{"formula": "orthorhombic Ga1 Rh6 Sc5", "sg": "Immm", "xc": "r²SCAN", "minimum Sc–Rh interatomic distance [Å]": 2.67, "minimum Rh–Ga interatomic distance [Å]": 2.72}
{"formula": "rhombohedral Co8 Ga1 Mn4 Si3", "sg": "R-3m", "xc": "r²SCAN", "⟨q_Bader⟩(Mn) [e]": 0.60, "⟨q_Bader⟩(Co) [e]": -0.38, "⟨q_Bader⟩(Ga) [e]": 0.22, "⟨q_Bader⟩(Si) [e]": 0.15}
{"formula": "tetragonal Au5 Ca1 Pd1", "sg": "I-4m2", "xc": "r²SCAN", "DOS at E_F with SOC [per eV per atom]": 0.31}
{"formula": "monoclinic C12H12Cl2N2Zn", "sg": "P21/m", "xc": "r2SCAN+rVV10", "N-site V_zz [×10²¹ V/m²]": -6.05, "EFG asymmetry (N)": 0.13, "unsigned quadrupole coupling constant (QCC) of N [MHz]": 2.99, "maximum nitrogen nuclear quadrupole resonance (NQR) frequency [MHz]": 2.34, "Zn-site V_zz [×10²¹ V/m²]": 4.44, "EFG asymmetry (Zn)": 0.51}
{"formula": "tetragonal Ag1 Ge2 Mg2", "sg": "P4/mbm", "xc": "r²SCAN", "ω_p [eV]": 5.31, "v_F,rms [×10⁵ m/s]": 8.52, "figure of merit ρ_0λ [×10⁻¹⁶ Ω m²]": 16.0, "min. plasma freq. [eV]": 4.46, "largest intraband plasma frequency [eV]": 6.68, "resistivity–mean free path product along the best axis [×10⁻¹⁶ Ω m²]": 10.8}
{"formula": "monoclinic Br8 K1 Pb2 U1", "sg": "P2/m", "xc": "r2SCAN+U", "occupation n_5f per U atom": 3.2, "uranium 5f band centre (filled states only, valence band top at zero) [eV]": -0.10, "occupation n_4p per Br atom": 5.4, "bromine 4p band centre (filled states only, valence band top at zero) [eV]": -3.13}
{"formula": "tetragonal Hf1 Mo1 O6 Sn1", "sg": "P42nm", "xc": "r2SCAN shifted to the HSE06 gap", "calculated absorption onset energy minus bandgap [eV]": 0.04, "threshold energy for direct absorption of 10 per micrometer [eV]": 1.94, "direct absorption coefficient at 589 nm [per μm]": 19, "maximum theoretical PV efficiency for a 0.5-micrometer-thick absorber (direct absorption only) [%]": 16.1}
{"formula": "tetragonal Ba5 F1 Ge3", "sg": "I4/mcm", "xc": "r²SCAN", "interband ε_2 at 3 eV": 8.5, "interband ε_2 at 5 eV": 5.5}